DFT results

[DFT-r2SCAN] Zn3Ba2 (Cmce, No. 64): absorption of a small sphere in water (400 to 700 nm) = 20 μm²/μm³, absorption of a small sphere in water (700 to 1350 nm) = 5.8 μm²/μm³
[DFT-r2SCAN] CuPdSrSb2 (P4/nmm, No. 129): absorption of a small sphere in water (400 to 700 nm) = 24 μm²/μm³, absorption of a small sphere in water (700 to 1350 nm) = 7.2 μm²/μm³